Relaxed structures from a DFT study of these cases:
- C on O's site with added F near the interface of amorphous HfO2 on amorphous InGaZnO4
- C on O's site near the interface of amorphous HfO2 on amorphous InGaZnO4

They can include metastable forms and reference structures, such as a clean host or a free molecule. Learned potentials proposed many of the starting structures, and made any amorphous part.

A periodic cell (CFGa20Hf40In20O159Zn20, charge +4, net moment 1 μB), relaxed in HSE06:
261
Lattice="11 0 0 0 11 0 0 0 26.3517" pbc="T T T"
O 7.991 1.075 0.064
O 6.089 8.437 0.127
In 1.758 9.342 0.258
O 4.405 5.706 0.427
O 5.271 0.116 0.493
Ga 0.845 4.359 0.71
O 3.457 8.278 0.677
O 10.348 5.578 0.788
In 9.658 2.082 0.939
Zn 5.272 2.063 0.99
O 0.223 7.93 1.202
O 7.716 9.785 1.523
Zn 6.954 7.44 1.57
O 7.164 5.393 1.709
In 4.915 9.573 1.796
In 1.921 1.051 1.878
In 9.734 9.471 1.898
O 0.806 10.255 1.917
O 0.753 2.829 1.958
O 1.804 5.403 1.996
Zn 7.314 0.593 2.055
O 3.659 2.204 2.143
Ga 9.008 5.492 2.116
In 3.652 6.579 2.138
O 6.607 2.377 2.395
O 8.723 7.382 2.371
O 9.259 3.692 2.604
Ga 0.698 6.821 2.612
O 9.278 0.895 2.718
O 3.313 10.529 2.743
Zn 2.923 3.814 2.823
O 5.322 7.745 2.778
Zn 6.197 4.166 2.947
O 2.101 7.798 3.268
O 5.909 10.847 3.436
O 4.495 4.862 3.469
Ga 1.851 9.658 3.538
Zn 4.381 1.069 3.609
O 10.453 5.95 3.69
Zn 8.248 2.437 3.829
In 0.081 3.843 3.753
O 10.232 9.205 3.959
O 1.293 0.605 4.072
O 1.955 3.926 4.527
In 9.024 7.544 4.534
In 10.264 0.281 4.556
In 5.756 7.205 4.713
O 7.437 5.983 4.845
Ga 6.895 10.35 4.856
O 6.827 3.192 4.972
O 7.251 8.613 5.008
O 10.177 2.552 5.098
O 3.865 6.585 5.245
O 8.281 0.519 5.33
O 3.889 1.911 5.335
O 2.444 9.556 5.33
In 3.643 4.492 5.536
In 2.196 0.661 5.962
Zn 5.635 2.007 6.038
Ga 7.119 4.631 6.049
Ga 3.015 7.977 6.014
O 0.096 10.602 6.421
O 6.085 10.965 6.435
O 9.635 7.571 6.647
Ga 10.675 2.971 6.801
O 4.748 8.415 6.766
Zn 0.33 8.726 6.784
O 5.479 4.95 6.891
O 1.679 7.398 7.095
Ga 7.888 0.779 7.153
O 0.143 4.698 7.168
O 8.409 4.667 7.332
Ga 9.784 5.882 7.423
O 1.099 1.885 7.457
Ga 4.93 10.052 7.508
O 3.048 4.242 7.58
O 3.32 10.943 7.644
O 6.688 2.136 7.681
O 9.359 2.037 7.787
Zn 5.425 6.923 7.781
Zn 1.706 5.665 7.976
O 8.613 10.44 8.245
In 10.628 0.397 8.297
Zn 2.218 2.821 8.737
Ga 4.678 4.351 8.665
In 8.639 8.348 8.71
O 6.832 7.483 8.936
O 0.764 9.671 8.914
In 8.062 3.353 8.999
O 9.809 6.595 9.098
Ga 2.518 10.16 9.079
O 4.408 6.117 9.217
O 5.607 10.596 9.196
Zn 5.681 1.601 9.329
O 4.095 2.668 9.47
O 3.566 8.722 9.563
O 6.303 4.329 9.702
O 1.808 5.739 9.919
C 6.277 10.088 10.248
O 7.347 1.854 10.332
Ga 3.031 7.044 10.262
O 10.393 0.443 10.357
O 1.401 2.825 10.59
O 9.197 4.01 10.626
In 6.182 6.3 10.632
O 9.425 8.914 10.598
In 8.297 0.009 10.709
O 2.796 0.118 10.665
Ga 9.584 5.831 10.747
Ga 0.161 9.557 10.738
O 5.647 9.488 11.109
O 1.764 8.516 11.324
Ga 1.415 4.572 11.415
Ga 3.573 9.489 11.384
In 3.277 2.175 11.498
O 8.09 6.583 11.511
Zn 0.694 1.15 11.669
Zn 6.484 3.189 11.684
O 4.311 7.037 11.681
O 10.978 5.636 11.881
O 3.179 4.258 11.976
F 5.164 1.685 12.082
O 5.931 4.951 12.428
O 0.28 10.155 12.543
In 9.375 3.328 12.609
In 8.614 8.391 12.612
O 8.209 10.445 12.69
Ga 4.157 5.547 12.788
O 10.523 1.751 13.086
O 7.557 2.421 13.141
Ga 1.045 8.504 13.132
O 3.958 9.672 13.127
O 2.273 1.385 13.202
O 0.884 4.036 13.486
O 1.975 6.87 13.492
O 10.378 7.706 13.493
Zn 7.327 5.869 13.581
O 7 7.767 13.68
Zn 9.852 10.986 13.657
Zn 5.455 8.745 13.814
O 9.141 4.932 13.864
Hf 0.148 5.857 14.103
Zn 2.862 10.776 14.223
Hf 1.077 2.374 14.589
O 4.138 5.656 14.631
Hf 7.031 1.255 14.686
O 1.706 9.062 14.835
O 8.607 0.093 15.206
O 5.218 2.288 15.313
O 6.946 4.987 15.346
Hf 2.919 7.369 15.295
O 0.353 0.544 15.543
O 10.343 2.95 15.57
Hf 5.187 4.262 15.64
O 4.724 8.264 15.578
O 5.872 10.8 15.721
O 1.572 5.921 15.773
O 10.103 5.974 15.925
O 7.909 2.432 15.972
O 2.361 3.054 15.966
Hf 8.838 4.379 15.972
O 2.899 0.06 16.114
Hf 9.607 1.263 16.481
Hf 1.082 9.937 16.735
Hf 4.527 0.959 16.828
O 7.54 7.796 16.998
Hf 6 9.087 16.99
O 10.706 8.295 17.142
O 2.329 8.04 17.176
Hf 0.49 6.421 17.389
O 5.253 4.514 17.537
O 0.015 4.271 17.644
O 10.184 10.675 17.726
Hf 1.87 3.445 17.831
O 8.243 4.795 17.843
O 5.988 1.592 18.139
O 5.167 7.687 18.248
Hf 8.993 8.767 18.197
O 4.705 10.286 18.205
O 9.285 2.02 18.346
O 3.522 2.238 18.337
O 7.422 10.093 18.33
Hf 6.791 6.213 18.352
O 1.975 10.338 18.464
O 2.173 5.337 18.578
O 0.994 1.99 18.898
Hf 3.371 8.692 18.899
Hf 9.872 3.789 19.243
Hf 5.301 3.256 19.256
O 10.597 6.186 19.319
O 8.16 7.278 19.381
Hf 9.964 0.519 19.657
Hf 6.424 0.381 19.777
Hf 2.611 0.857 19.808
O 1.68 7.882 19.789
O 5.87 5.346 19.878
O 10.061 9.246 19.904
O 6.907 2.54 20.286
O 4.646 1.313 20.443
O 8.612 4.769 20.43
Hf 1.417 5.887 20.378
O 4.171 7.534 20.561
O 3.134 9.972 20.612
O 8.256 0.117 20.72
O 0.467 4.131 20.697
O 0.648 0.25 20.788
O 9.776 2.276 20.789
O 4.176 3.826 20.829
Hf 9.311 6.582 20.979
Hf 0.772 9.192 21.128
O 6.075 9.953 21.419
O 2.359 2.049 21.47
Hf 4.722 5.651 21.685
Hf 7.681 3.599 21.831
O 0.186 7.081 21.779
Hf 0.459 2.356 21.908
O 8.071 7.833 21.935
O 2.618 6.023 21.976
Hf 4.255 9.333 22.314
Hf 4.219 2.352 22.373
O 6.567 5.212 22.378
Hf 7.992 9.796 22.354
O 2.163 8.747 22.614
O 10.163 9.576 22.582
O 8.98 5.499 22.805
O 4.119 0.271 22.892
O 6.265 2.481 22.926
O 5.122 7.439 23.034
O 4.193 4.301 23.236
O 8.855 2.853 23.307
O 0.623 0.882 23.486
Hf 1.597 7.018 23.467
O 0.514 3.469 23.563
Hf 7.299 6.759 23.579
O 8.572 0.117 23.987
O 7.268 8.823 24.082
O 3.325 2.149 24.359
Hf 9.745 4.442 24.4
Hf 10.449 10.457 24.397
O 4.045 9.316 24.522
O 6.188 0.361 24.61
Hf 7.407 2.021 24.596
O 0.158 6.055 24.578
O 3.008 6.365 24.7
Hf 4.2 0.284 24.936
O 5.944 5.941 24.915
O 0.689 8.652 24.916
Hf 1.254 2.077 25.016
Hf 3.983 4.366 25.204
O 8.585 6.425 25.176
Hf 4.619 7.461 25.306
O 8.215 3.696 25.561
O 5.569 3.13 25.762
Hf 7.339 10.043 25.777
O 10.741 3.291 25.927
Hf 10.232 7.301 25.852
O 9.363 9.256 25.895
O 10.9 0.764 25.976
O 2.25 3.735 26.032
O 2.446 0.379 26.147
Zn 6.777 4.79 26.261

A periodic cell (CGa20Hf40In20O159Zn20, charge +6), relaxed in r2SCAN:
260
Lattice="11 0 0 0 11 0 0 0 26.3517" pbc="T T T"
O 8.074 1.021 0.106
O 6.133 8.4 0.081
In 1.757 9.438 0.238
O 4.498 5.622 0.425
O 5.407 0.077 0.486
O 3.477 8.362 0.573
Ga 0.881 4.291 0.727
O 10.367 5.465 0.709
In 9.772 1.925 0.979
Zn 5.289 2 0.969
O 0.265 7.849 1.273
Zn 6.987 7.339 1.437
O 7.743 9.672 1.562
O 7.199 5.29 1.652
In 3.52 6.691 1.845
In 5.004 9.537 1.776
In 2.02 1.029 1.927
In 9.79 9.4 1.941
O 0.8 2.757 2.001
Ga 9.054 5.329 2.038
O 1.825 5.393 2.009
O 0.875 10.201 2
Zn 7.336 0.474 2.088
O 3.745 2.236 2.24
O 8.732 7.247 2.292
O 6.563 2.229 2.483
O 9.284 3.528 2.575
O 5.273 7.612 2.623
Ga 0.715 6.798 2.737
O 3.406 10.542 2.725
O 9.325 0.687 2.774
Zn 3.026 3.91 2.792
Zn 6.23 4.053 2.787
O 2.179 7.744 3.376
O 5.94 10.703 3.493
Ga 2.051 9.631 3.608
Zn 4.516 1.056 3.666
O 4.675 4.784 3.692
O 10.449 5.789 3.652
Zn 8.28 2.28 3.777
In 0.111 3.702 3.807
O 10.289 8.904 4.113
O 1.321 0.385 4.21
In 5.712 6.609 4.333
In 8.858 7.253 4.42
O 2.026 3.943 4.476
In 10.242 0.079 4.645
O 7.463 5.478 4.675
Ga 6.745 9.936 4.908
O 7.013 8.156 4.974
O 10.172 2.308 5.056
O 7.056 2.598 5.193
O 2.895 9.509 5.382
O 8.249 10.916 5.447
O 3.875 1.773 5.454
In 3.686 4.144 5.626
O 4.281 6.511 5.842
Ga 7.175 4.222 5.987
Zn 0.132 8.423 6.034
In 2.184 0.453 6.124
Ga 3.028 7.863 6.139
Zn 5.6 1.825 6.219
O 9.54 7.224 6.437
O 0.171 10.301 6.5
O 1.445 7.13 6.554
O 5.931 10.442 6.561
Ga 10.536 2.711 6.798
O 5.494 4.147 6.842
O 0.166 4.427 7.039
Ga 7.723 0.298 7.183
O 8.498 4.259 7.26
Ga 9.775 5.578 7.263
Zn 5.462 6.766 7.388
O 0.971 1.685 7.505
O 9.225 1.689 7.711
O 3.019 4.195 7.653
Zn 1.619 5.62 7.775
O 4.003 8.235 7.803
Ga 4.67 9.932 7.767
O 6.573 1.607 7.887
O 3.18 10.988 8.021
O 7.135 6.774 8.202
O 8.584 10.013 8.229
In 10.448 0.064 8.347
In 8.716 8.002 8.365
Zn 2.196 2.679 8.601
Ga 4.714 4.176 8.653
In 7.956 2.974 8.922
O 10.061 6.409 8.886
O 4.679 5.994 9.095
O 5.601 10.369 9.422
Zn 5.445 1.361 9.517
O 1.973 6.398 9.531
Ga 2.215 10.418 9.52
O 3.997 2.607 9.622
O 6.4 4.182 9.599
Ga 3.55 7.381 9.63
O 0.453 9.873 9.666
O 5.766 8.273 10.039
C 6.238 9.426 10.11
O 1.265 3.577 10.186
In 6.508 6.217 10.238
O 9.843 0.988 10.336
O 3.143 9.094 10.318
Zn 10.662 2.675 10.433
O 1.798 0.923 10.513
O 6.977 1.856 10.552
O 9.147 3.943 10.614
Ga 9.724 5.751 10.582
O 7.299 9.702 10.743
O 8.393 7 10.85
Ga 1.658 5.288 10.949
Ga 0.199 0.022 11.338
In 2.756 2.475 11.497
O 3.974 7.093 11.528
In 8.012 0.536 11.708
Zn 6.798 3.446 11.668
O 0.095 5.811 11.764
O 3.091 4.501 11.851
Ga 2.926 8.565 12.093
O 6.06 5.16 12.169
In 8.555 8.39 12.427
O 1.364 9.942 12.363
O 9.599 10.211 12.353
Ga 4.281 5.673 12.615
O 10.923 1.572 12.768
O 7.824 2.338 13.053
In 9.711 3.286 13.102
O 1.868 7.342 13.213
O 6.595 10.92 13.174
O 6.869 7.803 13.305
O 2.685 1.69 13.405
Ga 0.624 8.752 13.511
O 3.809 9.276 13.529
O 0.763 4.07 13.592
O 10.143 7.754 13.632
O 9.014 5.129 13.744
Zn 7.108 5.998 13.743
Zn 5.757 9.267 13.906
Zn 10.134 0.193 13.997
Hf 0.162 5.96 14.086
Zn 2.891 10.87 14.135
O 4.087 5.815 14.431
Hf 6.913 1.213 14.732
Hf 1.297 2.451 14.677
O 1.549 9.229 14.998
O 8.645 0.165 15.19
O 6.647 4.848 15.213
Hf 3.128 7.76 15.193
O 5.174 2.263 15.315
O 10.233 2.96 15.294
O 0.389 0.702 15.518
O 1.623 6.311 15.549
Hf 4.745 4.208 15.598
O 5.047 8.303 15.563
Hf 8.582 4.44 15.848
O 2.6 3.381 15.876
O 10.165 5.862 15.882
O 5.956 10.825 15.869
O 2.903 0.233 16.039
O 7.905 2.502 16.015
Hf 9.588 1.407 16.517
Hf 4.57 0.918 16.95
Hf 1.185 10.039 16.876
O 7.75 7.904 17.007
O 2.652 8.309 17.115
Hf 6.156 9.114 17.071
O 10.874 8.315 17.202
Hf 0.573 6.393 17.302
O 0.334 4.239 17.515
O 4.615 4.314 17.498
O 8.072 4.965 17.628
O 10.282 10.774 17.705
Hf 2.261 3.66 17.884
O 6.083 1.643 18.149
O 5.335 7.7 18.232
Hf 9.17 8.88 18.214
O 3.569 2.117 18.349
O 4.837 10.299 18.307
O 9.464 2.137 18.374
O 7.591 10.207 18.389
O 2.28 5.577 18.536
Hf 6.972 6.401 18.459
O 2.094 10.537 18.52
Hf 3.562 8.699 19.048
O 1.188 2.397 19.092
O 10.712 6.107 19.248
Hf 5.378 3.289 19.259
Hf 10.319 3.816 19.291
O 8.361 7.392 19.44
Hf 9.991 0.579 19.724
O 5.909 5.312 19.718
O 1.718 8.011 19.744
Hf 6.52 0.444 19.83
Hf 2.676 0.975 19.903
O 10.177 9.399 19.914
O 6.995 2.561 20.299
O 8.761 4.731 20.267
Hf 1.552 6.046 20.393
O 4.732 1.393 20.47
O 4.311 7.684 20.685
O 3.158 10.054 20.671
O 8.342 0.208 20.819
O 0.708 0.371 20.801
O 9.895 2.364 20.825
O 4.182 3.895 20.769
O 0.591 4.293 20.88
Hf 9.447 6.505 20.988
Hf 0.901 9.297 21.15
O 6.189 9.974 21.421
O 2.45 2.104 21.615
Hf 4.797 5.771 21.581
O 0.27 7.138 21.738
Hf 7.881 3.606 21.784
Hf 0.551 2.423 22.008
O 2.682 6.02 22.025
O 8.237 7.8 21.953
O 6.684 5.263 22.206
Hf 4.347 9.284 22.254
Hf 4.342 2.426 22.379
Hf 8.084 9.768 22.363
O 10.27 9.6 22.58
O 2.225 8.767 22.654
O 9.085 5.391 22.766
O 4.228 0.309 22.863
O 6.43 2.536 22.937
O 5.236 7.412 23.065
O 4.327 4.357 23.206
O 9.052 2.803 23.298
O 0.695 0.888 23.534
Hf 7.385 6.715 23.54
Hf 1.667 7.018 23.477
O 0.675 3.501 23.665
O 8.666 0.096 24.016
O 7.354 8.8 24.075
O 3.44 2.2 24.37
Hf 9.859 4.407 24.439
Hf 10.534 10.427 24.404
O 4.17 9.319 24.459
O 6.298 0.352 24.591
Hf 7.563 1.979 24.553
O 0.22 6.059 24.571
O 3.068 6.369 24.737
Hf 4.32 0.284 24.87
O 6.027 5.895 24.878
O 0.735 8.634 24.938
Hf 1.382 2.032 25.071
O 8.66 6.402 25.143
Hf 4.046 4.321 25.166
Hf 4.717 7.458 25.187
O 8.285 3.665 25.53
O 5.619 3.096 25.788
Hf 7.409 10.012 25.78
Hf 10.289 7.273 25.872
O 9.424 9.226 25.937
O 10.806 3.164 25.953
O 0.062 0.631 26.054
O 2.327 3.709 26.096
O 2.597 0.424 26.17
Zn 6.815 4.718 26.189

A periodic cell (CFGa20Hf40In20O159Zn20, charge +5), relaxed in r2SCAN:
261
Lattice="11 0 0 0 11 0 0 0 26.3517" pbc="T T T"
O 7.908 1.211 0.121
O 6.028 8.563 0.116
In 1.675 9.514 0.262
O 5.247 0.227 0.524
O 4.396 5.773 0.455
Ga 0.775 4.464 0.726
O 3.399 8.454 0.654
O 10.306 5.695 0.851
Zn 5.236 2.147 0.986
In 9.636 2.161 0.964
O 0.181 8.053 1.259
Zn 6.947 7.591 1.511
O 7.146 5.529 1.641
O 7.655 9.874 1.567
In 4.88 9.711 1.853
In 1.932 1.197 1.982
O 0.685 2.93 1.989
O 1.771 5.533 1.984
In 3.539 6.793 2.011
In 9.698 9.59 1.958
O 0.788 10.389 1.986
Zn 7.263 0.675 2.15
O 3.669 2.389 2.22
Ga 8.971 5.592 2.176
O 8.655 7.483 2.43
O 6.44 2.449 2.571
O 9.2 3.779 2.625
Zn 6.09 4.302 2.672
Ga 0.657 6.936 2.671
O 5.266 7.832 2.723
O 9.21 0.975 2.777
Zn 2.95 4.051 2.788
O 3.31 10.685 2.845
O 2.107 7.885 3.323
O 5.907 10.897 3.533
O 4.595 5.092 3.583
Ga 1.837 9.769 3.598
Zn 4.486 1.266 3.689
O 10.418 6.038 3.734
Zn 8.208 2.552 3.811
In 0.061 3.921 3.826
O 10.245 9.246 4.024
O 1.269 0.69 4.169
O 1.992 4.122 4.468
In 5.752 6.906 4.469
In 10.218 0.366 4.635
In 8.963 7.613 4.578
O 7.505 5.807 4.731
Ga 6.772 10.259 4.995
O 10.167 2.587 5.135
O 7.071 8.472 5.12
O 3.886 2.03 5.443
O 7.16 2.844 5.358
O 2.351 9.585 5.418
O 8.316 0.169 5.512
In 3.664 4.396 5.603
O 4.153 6.586 5.784
Ga 7.222 4.538 6.029
In 2.168 0.72 6.075
Ga 3.099 8.088 6.157
Zn 5.593 2.156 6.308
O 6.017 0.083 6.529
O 0.062 10.676 6.512
Zn 0.424 8.818 6.64
O 9.637 7.667 6.708
O 5.517 4.441 6.846
Ga 10.545 3.058 6.876
O 0.194 4.785 6.979
O 1.664 7.423 7.08
O 4.601 8.696 7.07
Ga 7.84 0.837 7.181
O 8.54 4.692 7.293
Ga 9.876 5.956 7.425
O 1.01 1.978 7.516
Zn 5.345 6.98 7.48
O 3.031 4.263 7.619
Ga 4.875 10.322 7.747
O 9.277 1.986 7.766
O 3.174 0.071 7.865
Zn 1.743 5.68 7.886
O 6.645 2.041 8.053
O 7.098 6.949 8.277
In 10.68 0.433 8.398
In 8.361 8.47 8.368
O 8.466 10.525 8.457
Zn 2.223 2.777 8.75
Ga 4.67 4.39 8.683
O 0.825 9.557 8.893
In 7.941 3.439 8.954
O 4.508 6.254 9.099
O 10.402 6.614 9.146
Ga 2.529 10.158 9.372
Zn 5.449 1.579 9.547
O 5.488 10.664 9.453
O 3.985 2.811 9.579
O 9.806 3.906 9.675
O 6.289 4.395 9.729
O 2.05 5.744 9.847
Ga 0.193 8.174 9.938
O 3.665 8.793 9.937
In 6.356 6.448 10.282
O 9.444 8.73 10.27
O 10.279 0.803 10.39
Ga 3.25 7.042 10.417
Ga 9.813 5.512 10.543
O 1.354 2.94 10.617
O 2.394 0.372 10.686
In 8.521 10.694 10.669
O 7.203 1.401 10.833
O 6.701 8.478 10.767
Ga 5.16 9.491 10.873
Ga 1.674 4.653 11.241
O 1.464 7.843 11.213
O 8.271 6.135 11.302
In 10.311 2.72 11.386
In 3.162 2.139 11.626
O 5.233 1.662 11.738
Zn 0.865 0.275 11.842
F 8.397 3.457 11.791
O 4.558 6.698 11.786
C 6.479 1.532 11.913
O 10.988 5.046 11.913
O 3.182 4.207 12.186
In 8.642 8.071 12.247
O 4.818 9.818 12.648
O 8.21 10.067 12.583
O 10.985 9.867 12.698
Zn 7.707 4.984 12.925
Ga 0.912 8.363 12.921
O 10.606 1.511 13.016
Ga 4.452 5.263 12.957
O 7.007 1.488 13.051
O 2.37 1.117 13.295
O 10.435 7.291 13.267
O 5.983 4.401 13.436
Zn 5.81 8.423 13.502
O 7.323 7.285 13.636
Zn 9.593 10.897 13.708
Zn 3.334 10.388 13.812
O 0.994 3.845 14
O 2.39 8.428 13.991
Hf 10.909 5.501 14.13
O 9.118 4.649 14.175
Hf 0.938 1.992 14.58
O 4.116 5.603 14.805
Hf 6.616 1.277 15.024
O 8.318 0.23 15.261
Zn 8.183 7.032 15.334
O 4.969 8.33 15.266
O 4.838 2.339 15.399
Hf 3.203 7.325 15.432
O 0.182 0.082 15.489
O 1.409 6.225 15.478
Hf 5.61 4.28 15.562
O 10.162 2.487 15.701
O 7.333 2.97 15.731
O 2.909 10.67 15.68
O 9.868 6.097 15.995
O 5.55 10.895 15.981
O 7.079 5.59 16.093
O 2.166 2.29 16.231
Hf 8.967 4.14 16.222
O 7.794 8.436 16.624
Hf 9.605 0.816 16.669
Hf 3.941 1.101 16.82
Hf 1.326 9.97 16.835
Hf 5.955 9.092 16.872
O 2.537 8.185 17.143
O 10.847 8.363 17.094
Hf 0.471 6.442 17.306
O 10.879 4.298 17.418
O 5.216 4.404 17.511
Hf 1.721 3.412 17.824
O 5.183 7.456 17.844
O 10.753 10.723 18.011
O 5.615 1.481 18.108
O 8.283 4.578 18.067
O 9.297 2.077 18.248
Hf 6.694 6.001 18.225
Hf 9.173 8.811 18.206
O 8.268 10.624 18.241
O 2.579 10.867 18.151
O 2.034 5.393 18.43
O 3.353 2.43 18.519
O 5.249 9.904 18.663
O 0.846 2.228 19.082
O 8.063 7.303 19.065
Hf 3.633 8.586 19.101
Hf 5.171 3.275 19.242
O 10.55 6.219 19.203
Hf 9.858 3.883 19.277
Hf 9.737 0.628 19.684
O 1.67 7.997 19.68
Hf 6.228 0.402 19.828
O 5.876 5.266 19.844
Hf 2.503 0.972 19.941
O 9.964 8.924 20.046
O 6.829 2.537 20.194
Hf 1.375 5.996 20.34
O 4.534 1.367 20.525
O 8.664 4.897 20.539
O 4.298 7.614 20.634
O 3.024 10.032 20.584
O 0.542 0.228 20.686
O 0.419 4.271 20.744
O 8.116 0.157 20.789
O 9.643 2.375 20.778
O 4.109 3.918 20.862
Hf 9.237 6.818 20.888
Hf 0.745 9.214 21.134
O 5.96 10.081 21.535
O 2.236 2.167 21.582
Hf 7.561 3.653 21.722
Hf 4.686 5.779 21.658
O 0.158 7.127 21.715
O 7.872 7.951 21.823
Hf 0.335 2.521 21.951
O 2.536 6.042 21.973
Hf 4.171 9.372 22.333
Hf 4.133 2.481 22.426
O 6.543 5.307 22.352
Hf 7.891 9.883 22.4
O 2.087 8.781 22.631
O 10.079 9.646 22.602
O 3.971 0.36 22.913
O 6.198 2.551 22.911
O 8.996 5.819 22.858
O 5.053 7.539 23.101
O 8.802 3.021 23.21
O 4.162 4.428 23.267
O 0.524 1.015 23.493
Hf 1.551 7.028 23.465
O 0.468 3.625 23.579
Hf 7.287 6.857 23.572
O 8.522 0.259 24.025
O 7.268 8.904 24.126
O 3.287 2.281 24.4
Hf 9.689 4.586 24.355
Hf 10.394 10.542 24.4
O 3.985 9.416 24.523
O 6.133 0.46 24.617
Hf 7.382 2.114 24.564
O 0.118 6.157 24.639
O 2.958 6.456 24.74
Hf 4.147 0.384 24.934
O 5.912 6.042 24.896
O 0.62 8.767 24.937
Hf 1.201 2.178 25.052
Hf 3.945 4.445 25.228
O 8.518 6.531 25.261
Hf 4.589 7.569 25.269
O 8.182 3.788 25.503
O 5.553 3.229 25.786
Hf 7.291 10.162 25.818
O 10.68 3.399 25.929
Hf 10.181 7.411 25.9
O 9.31 9.38 25.947
O 10.865 0.842 26.003
O 2.198 3.834 26.068
O 2.42 0.54 26.191
Zn 6.801 4.93 26.187
